Simulation summary

Compound, Space group, Case, Theory, Local magnetic moment on Ag in the most stable configuration [μ_B], Ground-state relaxation volume [Å^3], Closest Ag-B contact in the lowest-energy structure [angstrom], Closest Ag-Ta contact in the lowest-energy structure [angstrom]
hexagonal tantalum diboride, No. 191, silver interstitial migration, r2SCAN meta-GGA, 0, 26.4, 2.03, 2.61